Simulation summary

r2SCAN with semicore states predicts that an O atom (bonded to 1 Ga and 3 Zn at 1.93 to 2.01 Å) in amorphous InGaZnO4 of low density (5.53 g/cm³) (defect-free, quenched sample 5) (remark: such values missed their lab check; a learned potential made the glass) has a ¹⁷O C_Q of 2.22 MHz.